AsB₂Nb₅ (space group Fmmm), neutral boron antisite on the arsenic site, 32-atom simulation cell, with respect to the elemental phases by r2SCAN-L (remark: doubtful: it includes the strain energy of another functional's geometry) → formation enthalpy 1.2 eV
platinum disulfide (PtS₂), neutral platinum antisite on the sulfur site in a sheet, 36-atom simulation cell, S-rich chemical potentials by GGA-PBEsol → formation enthalpy 3.6 eV